GaAs (001) (clean, c(4x4) beta reconstruction), reaction As(CH3)3(g) → As(CH3)2* + CH3* (dissociative adsorption) at the two atoms of one dimer (bare As and bare As), at the center dimer of a dimer block, 1.28 nm² supercell by r2SCAN+rVV10 (remark: the saddle covers only part of the step; the saddle may be that of another motion) => As-As distance at the transition state (a bond that the reaction forms) 3.40 Å, C-As distance at the transition state (a bond that the reaction forms) 3.15 Å, As-C distance at the transition state (a bond that the reaction breaks) 3.53 Å, lower bound on the transition state's imaginary frequency 69 cm-1